## Mg2LaSi2 (space group P4/mmm, tetragonal), neutral native Si interstitial, calculated in a cell of 40 atoms
r2SCAN+SOC results
mean density of states in a window of roughly ±0.4 eV centred on EF: 0.316 states/eV per atom

## molybdite (MoO3), Se incorporated on the O sublattice (site 3 of 3), x_Se = 2.08%
HSE06 results
calculated max. energy gap near EF: 2.098 eV
calculated highest occupied to lowest unoccupied eigenvalue gap: 2.098 eV
lab value: undoped MoO3 (Pnma): optical gap = 3.0 eV (optical absorption)

## Co8Fe4Si3Ge (space group P4/mmm, tetragonal)
MS-PBEl results
mean density of states in a window of roughly ±0.4 eV centred on EF: 0.452 states/eV per atom
largest local spin magnetic moment μ_spin: 3.098 μ_B

## Ga3Al3P2As4 (space group Pm, monoclinic)
HSE06 results
calculated max. energy gap near EF: 1.930 eV
calculated highest occupied to lowest unoccupied eigenvalue gap: 1.930 eV

## Fe3Pt2Ni (space group C2/m, monoclinic)
PBEsol results
E_form: -0.1 eV per atom

## CePtBi (space group F-43m)
PBEsol results
a: 6.762 Å

## HfRhGe (space group P31m), neutral Ge vacancy (next to 3 Hf and 6 Rh), 27-atom cell, from the pure elements
MACE-MPA-0 (machine-learned potential) results
defect formation enthalpy ΔHf: 1.5 eV

## (11-20)-oriented BaAuSn surface (space group P63/mmc, hexagonal), 7.0 Å thick
rev-vdW-DF2 results
remark: doubtful: it includes the strain energy of another functional's geometry
surface energy per unit area: 0.7 J/m²

## (001)-oriented SrPdSi surface (space group P213, cubic), 9.7 Å thick
vdW-DF results
work function φ: 2.9 eV

## LiNaPb2Br4Cl2 (space group P1)
HSE06 results
avg. distance from Br to its 4 NNs: 2.960 Å

## Cu2HgSiSe4 (space group Pmn21), Fe substituting for Hg, 1 in 4
LDA results
calculated highest occupied to lowest unoccupied eigenvalue gap: 0.000 eV

## MgNi2Cu3 (space group R-3m)
HSEsol results
mean density of states in a window of roughly ±0.4 eV centred on EF: 0.422 states/eV per atom